Formula & Space group & Case & Functional & Remark & Result \\
\hline
a free-standing (100) film of 6 cation layers cut from cubic (Fm-3m) HfO2 & - & bare, held to its symmetry & LDA on r2SCAN+rVV10 geometries & not checked against measurements; keeps its phase only while its symmetry is held & γ$_{surf}$ (mean of both faces) 2.75 J/m^2; ΔE$_{tot}$ w.r.t. the bulk P21/c phase 892.6 meV per cation; unsigned vacuum potential jump ΔV$_{vac}$ between opposite faces 0.00 eV \\
SiF4 adsorbed on Si/Ti-terminated Ti5Si3(0001) & - & - & RPBE//rev-vdW-DF2 & the same calculation in rev-vdW-DF2 missed its lab check; the program warned about an electronic state & adsorption energy E$_{ads}$ (negative = bound) -0.56 eV; E$_{form}$ (ref. HF(g), SiH$_{4}$(g), H$_{2}$(g)) -5.19 eV \\
bare (0001) face of beta-Si$_{3}$N$_{4}$ & - & O atom (bonded to H and C) of intact adsorbed acetic acid, coverage 0.67 per nm² & r2SCAN on r2SCAN+rVV10 geometries & the surface is metastable, as it has a lower form; at best metastable, as a reacted form is lower & ground-state Bader charge of O -1.20 e; final-state Bader charge of O, including the core-hole charge -0.91 e; core-hole-induced increase in the adsorbate's Bader electron count (overestimates CT) 0.29 \\
titanium nitride & Fm-3m & gallium on a titanium site at a coherent twin boundary on (111) passing through the cation plane & DFT-r2SCAN & - & net atomic charge of Ga from Bader analysis, site nearest the fault plane 1.59 e; d$_{min}$(Ga–X) at the site nearest the fault plane, X = any neighboring atom 2.157 Å; Bader charge of Ga far from the fault 1.76 e; distance between Ga and its closest neighboring atom, far from the fault 2.083 Å; V$_{rel}$ (far from the fault) 0.4 Å3 \\